Computed values

Crystal  System  Theory  Remark  Dissociation energy at 0 K [eV]
gas-phase dissociation Sn(allyl)Cl3⁺ → Sn(allyl)Cl2⁺ (rearranged) + Cl  -  ωB97M-V//ωB97X-D3(BJ)  not checked against measurements  1.74
gas-phase dissociation Pt(OH)(Me-amd)⁻ (rearranged) → Pt(OH) + Me-amd⁻  Me-amd: N,N'-dimethylacetamidinato  ωB97M-V//ωB97X-D3(BJ)  not checked against measurements  3.83
gas-phase dissociation TeCl(NEt2)⁻ → TeCl⁻ + NEt2  -  ωB97M-V//ωB97X-D3(BJ)  not checked against measurements  1.09
gas-phase dissociation Mo(CO)5(SMe2)⁺ → Mo(CO)4(SMe2) + CO⁺  -  ωB97M-V//ωB97X-D3(BJ)  not checked against measurements; far from the other functionals  8.56
gas-phase dissociation MgH(NEt2)⁺ → MgH⁺ + NEt2  -  ωB97M-V//ωB97X-D3(BJ)  not checked against measurements  2.84
the gas-phase dissociation LaEt2(OH)⁺ (rearranged) → LaEt2⁺ + OH  -  ωB97M-V//ωB97X-D3(BJ)  not checked against measurements  3.45
gas-phase dissociation BCl2(hfac)⁻ → BCl(hfac)⁻ + Cl  hfac: hexafluoroacetylacetonato  ωB97M-V//ωB97X-D3(BJ)  not checked against measurements  3.49
gas-phase dissociation SnH3(hmds)⁻ → SnH2(hmds)⁻ + H  hmds: bis(trimethylsilyl)amido  ωB97M-V//ωB97X-D3(BJ)  not checked against measurements  0.92